{"compound": "K₂TiSb₂S₆", "space_group": "C2/m", "method": "r2SCAN+rVV10", "b-axis hole effective mass [m0]": 0.14, "mh* along a [m0]": 0.26, "out-of-plane hole effective mass (⊥ ab) [m0]": 6.9}
{"compound": "Ra2PtH4", "space_group": "I4/mmm", "method": "r2SCAN meta-GGA", "hole effective mass in the ab plane [m0]": 0.94, "hole mass parallel to the c-axis [m0]": 5.7}
{"compound": "CdGe(PO₄)₂", "space_group": "C2/m", "method": "r2SCAN meta-GGA", "b-axis hole effective mass [m0]": 1.2, "mh* at 18° from [101] [m0]": 1.2, "mh* at 11° from [10−1] [m0]": 6.2}
{"compound": "α'-distrontium silicate", "space_group": "Pnma", "method": "r2SCAN meta-GGA", "b-axis hole effective mass [m0]": 2.1, "mh* along a [m0]": 3.0, "hole mass parallel to the c-axis [m0]": 4.2}
{"compound": "LiGaCl₃", "space_group": "Pnma", "method": "r2SCAN meta-GGA", "mh* along a [m0]": 1.6, "hole mass parallel to the c-axis [m0]": 6.9, "b-axis hole effective mass [m0]": 14}
{"compound": "lanthanum iron oxyarsenide (LaFeAsO)", "space_group": "P4/nmm", "method": "r2SCAN meta-GGA", "hole effective mass in the ab plane [m0]": 0.54, "hole mass parallel to the c-axis [m0]": 45}
{"compound": "Rb₂AgZnF₆", "space_group": "I4/mmm", "method": "r2SCAN meta-GGA", "hole effective mass in the ab plane [m0]": 2.9, "hole mass parallel to the c-axis [m0]": 0.88}
{"compound": "CsRb3Cu2As2", "space_group": "Pm", "method": "r2SCAN+rVV10", "hole eff. mass (7° from a) [m0]": 1.7, "b-axis hole effective mass [m0]": 2.4, "hole mass 7° off the ab-plane normal [m0]": 3.8}
{"compound": "KAgSe", "space_group": "P6₃/mmc", "method": "r2SCAN+rVV10", "hole effective mass in the ab plane [m0]": 0.28, "hole mass parallel to the c-axis [m0]": 4.6}
{"compound": "C₁₈H₁₈N₂", "space_group": "P-1", "method": "r2SCAN+rVV10", "mh* at 9° from [011] [m0]": 0.63, "hole effective mass at 8° from the a* axis [m0]": 2.4, "mh* at 17° from [01−1] [m0]": 4.7}
{"compound": "potassium pyruvate (C₃H₃KO₃)", "space_group": "P2₁/c", "method": "r2SCAN+rVV10", "b-axis hole effective mass [m0]": 9.9, "hole effective mass at 29° from the a* axis [m0]": 14, "mh* at 19° from [10−1] [m0]": 36}
{"compound": "Cd₄BeTe₅", "space_group": "I-4", "method": "r2SCAN+rVV10", "hole effective mass in the ab plane [m0]": 0.59, "hole mass parallel to the c-axis [m0]": 0.62}
{"compound": "Mn2AlO4", "space_group": "Pnma", "method": "r2SCAN+U", "hole mass parallel to the c-axis [m0]": 1.8, "b-axis hole effective mass [m0]": 3.9, "mh* along a [m0]": 35}
{"compound": "ordered K₁.₅Na₀.₅F₃", "space_group": "C2/c", "method": "r2SCAN meta-GGA", "mh* at 9° from [101] [m0]": 47}
{"compound": "Hf(SeO3)2", "space_group": "P21/c", "method": "r2SCAN meta-GGA", "mh* at 6° from [10−1] [m0]": 1.3, "b-axis hole effective mass [m0]": 3.8, "mh* at 15° from [101] [m0]": 13}
{"compound": "K₂TlPaTe₄", "space_group": "P2/m", "method": "r2SCAN+rVV10", "hole mass 7° off the ab-plane normal [m0]": 0.41, "b-axis hole effective mass [m0]": 0.82, "hole eff. mass (7° from a) [m0]": 2.9}